r2SCAN meta-GGA gives Ir2GaO6 (Cmmm) a ΔH_f of -1.2 eV/atom.
HSE06, as a correction to r2SCAN+rVV10 predicts that the (11-20) surface of MgGeO3 (R3c) (against: InP) has a HSE06 ionization potential of 8.96 eV and a HSE06 electron affinity of 4.28 eV.